OH-terminated α-cristobalite SiO2(101) with 4.9 single Si-OH groups per nm², band of the O-H stretch of hydrogen-bonded OH bonded to Si (one mode per cell) at the reacting site after the step O-Hf(C5H5)(NMe2)(OH)* + H2O → O-Hf(C5H5)(OH)2* + HNMe2 (earlier: HfCp(NMe2)3 binds at O-H and loses NMe2 as HNMe2, then H2O replaces the grafted group's NMe2 with OH, releasing HNMe2), slab model with a cell area of 1.6 nm²
functional: r2SCAN+rVV10
remark: such values missed their lab check in r2SCAN+rVV10; the product may have lower forms; rough for a hydrogen-bonded group
anharmonic wavenumber (Morse estimate): 3116 cm-1

amorphous InGaZnO4 surface carrying 6.9 × 10¹⁴ OH/cm², band of the O-H stretch of hydrogen-bonded OH bonded to Hf and In (one mode per cell) at the reacting site before the step O-H* + O-HfCl3* → (O)2HfCl2* + HCl (earlier: HfCl4 binds at O-H and loses Cl as HCl), slab model with a cell area of 1.2 nm²
functional: r2SCAN+rVV10
remark: such values missed their lab check in r2SCAN+rVV10; one small patch, and a learned potential made the glass; rough for a hydrogen-bonded group
anharmonic wavenumber (Morse estimate): 2678 cm-1

β-Si3N4(0001) functionalized with NH2 at 6.0/nm² and NH at 6.0/nm², band of the symmetric N-H stretch of weakly hydrogen-bonded NH2 bonded to Si (5 modes per cell) at the reacting site before the step Ru(dmbd)(CO)3 → Ru(dmbd)(CO)2* + CO (dmbd = 2,3-dimethylbutadiene), slab model with a cell area of 1.5 nm²
functional: r2SCAN+rVV10
remark: such values missed their lab check in r2SCAN+rVV10; rough for a hydrogen-bonded group
anharmonic wavenumber (Morse estimate): 3339 cm-1

hydroxylated m-HfO2(-111) surface (OH coverage: 2.3 nm⁻² terminal, 2.3 nm⁻² bridging), band of the O-H stretch of hydrogen-bonded OH bonded to two Hf (2 modes per cell) at the reacting site before the step O-H* + ZrCl4 → O-ZrCl3* + HCl, slab model with a cell area of 1.3 nm²
functional: r2SCAN+rVV10
remark: such values missed their lab check in r2SCAN+rVV10; rough for a hydrogen-bonded group
anharmonic wavenumber (Morse estimate): 2814 cm-1

hydroxylated TiO2 (anatase) (001), terminal OH density 4.7/nm², band of the O-H stretch of hydrogen-bonded OH bonded to Ti (the lower in wavenumber of 2 such; 2 modes per cell), slab model with a cell area of 1.3 nm²
functional: r2SCAN+rVV10
remark: such values missed their lab check in r2SCAN+rVV10; the real surface's full reconstruction is left out; rough for a hydrogen-bonded group
anharmonic wavenumber (Morse estimate): 2605 cm-1

hydroxylated (0001) surface of α-Al2O3 at a bridging OH coverage of 15.3 nm⁻², band of the O-H stretch of weakly hydrogen-bonded OH bonded to two Al (one mode per cell) at the reacting site before the step O-MoCl4* + H2O → O-MoCl3(OH)* + HCl (earlier: MoCl5 binds at O-H and loses Cl as HCl), slab model with a cell area of 1.4 nm²
functional: r2SCAN+rVV10
remark: such values missed their lab check in r2SCAN+rVV10; rough for a hydrogen-bonded group
anharmonic wavenumber (Morse estimate): 3519 cm-1

ZB ZnS(110) at a coverage of 1 H2S per top-layer Zn (2/3 as H2S*, 1/3 as SH* + H*), band of the S-H stretch of weakly hydrogen-bonded SH2 bonded to Zn (the lower in wavenumber of 2 such; one mode per cell) at the reacting site before the step S-H* + HfCl4 → S-HfCl3* + HCl, slab model with a cell area of 1.2 nm²
functional: r2SCAN+rVV10
remark: rough for a hydrogen-bonded group
anharmonic wavenumber (Morse estimate): 2176 cm-1